DFT results

bare Cu(111), surface Cu atom (bonded to 9 Cu, and to O of the adsorbate; 0.1 Å above the adsorbate-free surface's top heavy atom; one of 2 alike) beside intact adsorbed Ti(OMe)4, coverage 1.14 per nm² / r²SCAN on r²SCAN+rVV10 geometries / Bader charge on Cu in the ground state: 0.12 e / Cu Bader charge (core-hole state, incl. hole charge): 0.63 e
Ni3Si in Pm-3m, cubic, one added atom of copper, kick-out configuration on an Ni site / r2SCAN / Bader charge on Cu: 0.10 e / Cu site moment, m(Cu): 0.01 μ_B / trace of the relaxation volume tensor: 20.0 Å³ / d_min(Cu-Ni): 2.47 Å / d_min(Cu-Si): 2.57 Å